DFT results

## ordered In0.5Al0.25Ga0.25Sb (Pm)
PBEsol results
highest phonon frequency at q = 0 for the cell used in the calculation: 301.7 cm^-1
enthalpy of mixing ΔH_mix from the Pmn21 end members InGaSb2 and InAlSb2: 1.079 meV/atom

## AgI (Fm-3m)
SevenNet-0 (machine-learned potential) results
highest phonon frequency at q = 0 for the cell used in the calculation: 76.76 cm^-1

## Cr1 Mo1 O6 (Pm)
PET-OMAD-S+D3(BJ) (machine-learned potential) results
highest phonon frequency at q = 0 for the cell used in the calculation: 1041 cm^-1

## ordered Sn0.5Si0.5O2 (Cmmm)
r2SCAN results
highest phonon frequency at q = 0 for the cell used in the calculation: 858.3 cm^-1

## cubic SrHfO3 (Pm-3m)
CHGNet 0.3.0 (machine-learned potential) results
highest phonon frequency at q = 0 for the cell used in the calculation: 797.9 cm^-1

## cesium hexafluorostannate (Cs2SnF6) (P-3m1)
PBE results
highest phonon frequency at q = 0 for the cell used in the calculation: 516.4 cm^-1

## BiAsF10 (P4/m)
SevenNet-0+D3(BJ) (machine-learned potential) results
highest phonon frequency at q = 0 for the cell used in the calculation: 780.1 cm^-1

## ordered Na0.5Li0.5Ba0.5Ca2.5N (Amm2)
PET-OMAD-S (machine-learned potential) results
highest phonon frequency at q = 0 for the cell used in the calculation: 516.0 cm^-1
enthalpy of mixing ΔH_mix from the P-6m2 end members NaLiBa6N2 and NaLiCa6N2: 12.20 meV/atom

## ordered PbSe0.75S0.25 (Pm-3m)
PET-OMAD-S (machine-learned potential) results
highest phonon frequency at q = 0 for the cell used in the calculation: 83.22 cm^-1

## cubic indium(III) phosphide (F-43m)
MACE-MPA-0+D3(BJ) (machine-learned potential) results
highest phonon frequency at q = 0 for the cell used in the calculation: 320.4 cm^-1

## HfNb2WO8 (Pmmm)
PET-OMat-S (machine-learned potential) results
highest phonon frequency at q = 0 for the cell used in the calculation: 748.0 cm^-1

## Cs2SnBrClI4 (I4mm)
PBEsol results
highest phonon frequency at q = 0 for the cell used in the calculation: 255.9 cm^-1
enthalpy of mixing ΔH_mix from the I4/mmm end members Cs2SnBr2I4 and Cs2SnCl2I4: -0.048 meV/atom

## C6 Hf1 Mo2 Ta2 W1 (Pm)
PET-OMat-S (machine-learned potential) results
highest phonon frequency at q = 0 for the cell used in the calculation: 677.7 cm^-1
enthalpy of mixing ΔH_mix from the Pm end members HfTa2Mo3C6 and HfTa2W3C6: -1.455 meV/atom

## Se1 Te2 (P1)
vdW-DF-cx results
highest phonon frequency at q = 0 for the cell used in the calculation: 156.0 cm^-1
ΔE_mix vs. P3121 Te and P3121 Se: -29.78 meV/atom

## ordered InSb0.75As0.25 (P-43m)
WC results
remark: doubtful
highest phonon frequency at q = 0 for the cell used in the calculation: 193.0 cm^-1

## LuAP (LuAlO3) (Imma)
PBEsol results
highest phonon frequency at q = 0 for the cell used in the calculation: 756.5 cm^-1

## ordered AgI0.5Br0.5 (P4/mmm)
PBEsol results
highest phonon frequency at q = 0 for the cell used in the calculation: 126.9 cm^-1
enthalpy of mixing ΔH_mix from the Fm-3m end members AgBr and AgI: 5.234 meV/atom

## thallium indium disulfide (TlInS2) (I222)
PBEsol results
highest phonon frequency at q = 0 for the cell used in the calculation: 314.8 cm^-1

## MgSnSe2 (P4/mmm)
MACE-MPA-0 (machine-learned potential) results
highest phonon frequency at q = 0 for the cell used in the calculation: 128.7 cm^-1

## SnCN2H5I2Br (Pm)
PET-MAD-S 1.6 (machine-learned potential) results
highest phonon frequency at q = 0 for the cell used in the calculation: 3567 cm^-1

## Al3 B1 N4 (Pm)
PBEsol results
highest phonon frequency at q = 0 for the cell used in the calculation: 978.4 cm^-1

## Hf3P2SeS2 (Amm2)
PET-OMat-S (machine-learned potential) results
highest phonon frequency at q = 0 for the cell used in the calculation: 387.6 cm^-1

## Ag3 Li1 (Fm-3m)
PET-OMAD-S (machine-learned potential) results
highest phonon frequency at q = 0 for the cell used in the calculation: 321.4 cm^-1

## Ag2 In1 Mg3 Sr2 (I4mm)
MACE-MPA-0 (machine-learned potential) results
highest phonon frequency at q = 0 for the cell used in the calculation: 204.1 cm^-1